Formula, Space group, System, Method, Remark, Hole conductivity effective mass (directional harmonic mean) [m_e]
Pb2Sn2SeTe3, C2/m, -, r²SCAN, doubtful, 0.083
SnS2, R-3m, at 1 gigapascals, TASK, doubtful, 0.660
Sr2TeSeV4O16, C2/m, +0.5% [100] uniaxial strain, r²SCAN, doubtful, 2.604
LuAgSSe, C2/m, -, AM05, -, 0.345